DFT results

| Compound | Space group | Method | Result |
|---|---|---|---|
| In₇Ga₅ | Pmm2, #25 | DFT (r2SCAN) | nearest neighbours (Ga–Ga) 2.91 Å; nearest neighbours (In–Ga) 2.94 Å; nearest neighbours (In–In) 3.12 Å |
| kröhnkite-type Na₂Cd(SO₄)₂·2H₂O | - | DFT (r2SCAN) | mean Bader basin volume (Na) 8.7 Å³; mean Bader basin volume (Cd) 14.4 Å³; mean Bader basin volume (H) 1.6 Å³; mean Bader basin volume (S) 3.5 Å³; mean Bader basin volume (O) 15.8 Å³ |
| Li₂PbRuF₈ | C2/m, #12 | r2SCAN shifted to the HSE06 gap | refractive index at 589 nm (along b) 1.62; refractive index at 589 nm (along c) 1.65; refractive index at 589 nm (perpendicular to the bc plane) 1.72 |
| SrAgGa₃ | Cmcm, #63 | DFT (r2SCAN) | plasma frequency 5.17 eV; rms Fermi velocity 8.38 ×10⁵ m/s; resistivity times mean free path 16.2 ×10⁻¹⁶ Ω m²; lowest plasma frequency 4.85 eV; highest plasma frequency 5.59 eV; resistivity times mean free path along best axis 14.2 ×10⁻¹⁶ Ω m² |
| LaCoAl₅ | P4/mmm, #123 | DFT (r2SCAN) | quadrupole coupling size (Co) 14.8 MHz; highest NQR line (Co) 3.17 MHz |
| La6CoRh2Pt | R3 | DFT (r2SCAN) | shear modulus 14.6 GPa; Young's modulus 39.6 GPa; Poisson ratio 0.35; density 7.33 g/cm³; hydrostatic bulk modulus 45.3 GPa; universal anisotropy index 0.26 |
| ScCuGa₂ | Cmcm, #63 | DFT (r2SCAN) | volume 16.4 Å³/atom |
| CaPd₄Sn₆ | I4̄2m, #121 | DFT (r2SCAN) | quadrupole coupling size (Pd) 27.9 MHz; highest NQR line (Pd) 8.08 MHz |
| C₁₄H₁₈N₄O₂ | P1̄, #2 | r2SCAN+rVV10 | formation energy -0.10 eV/atom |
| BaNi4Ga6 | P-6m2 | DFT (r2SCAN) | volume 15.7 Å³/atom |
| Ag3RhF6 | P21/c | DFT (r2SCAN) | electron density of states mass 0.52 m_e; effective density of conduction states at 300 K 9.5e+18 per cm³; distance to the next conduction band 0.64 eV; hole mass 6.6 m_e; hole density of states mass 5.8 m_e; effective density of valence states at 300 K 3.5e+20 per cm³ |
| HfZr₂Ni₂Pd₂P₄ | Pm, #6 | DFT (r2SCAN) | field gradient Vzz (Hf) 14.0 ×10²¹ V/m²; field gradient's asymmetry (Hf) 0.52; quadrupole coupling size (Hf) 1145 MHz; highest NQR line (Hf) 238 MHz |
| La₂Ni₄RhGe₃ | P4̄m2, #115 | DFT (r2SCAN) | nearest neighbours (Ni–Ge) 2.39 Å; nearest neighbours (Ni–Rh) 2.47 Å; nearest neighbours (La–Ni) 3.12 Å |
| NdHoH₂Cl₄ | P6̄m2, #187 | r2SCAN+rVV10 shifted to the HSE06 gap | refractive index at long wavelengths 1.96; electronic permittivity 3.84; refractive index at 589 nm 2.00; birefringence at long wavelengths 0.131; birefringence at 589 nm 0.147; Abbe number 31 |
| C₁₂H₁₃ClN₂O | Pmn2₁, #31 | r2SCAN+rVV10 | electron mass (along c) 8.4 m_e; electron mass (along a) 12 m_e |
| BaGdFe₂O₅ | Pmma, #51 | r2SCAN+U | mean Bader basin volume (Ba) 22.2 Å³; mean Bader basin volume (Gd) 13.9 Å³; mean Bader basin volume (Fe) 9.3 Å³; mean Bader basin volume (O) 12.9 Å³ |